DFT results

rhombohedral ErKO2 [R-3m, #166] (at 300 K) was studied in r2SCAN, where its κL equals 10 W m⁻¹ K⁻¹, its lattice thermal conductivity without isotope scattering equals 10 W m⁻¹ K⁻¹, its phonon thermal conductivity κph in grains of size 100 nm equals 6.9 W m⁻¹ K⁻¹, its phonon thermal diffusivity Dph equals 4.4 mm²/s, its isochoric heat capacity Cv equals 2.29 MJ/(m³ K) and its Cv-weighted anharmonic phonon linewidth as % of frequency equals 1.9.